crystal & space group & functional & magnetic moment [μ_B/atom] \\
\hline
botallackite (copper oxychloride) & - & r²SCAN+rVV10 & 0.00 \\
V3Sn & Pm-3n & r2SCAN & 0.00 \\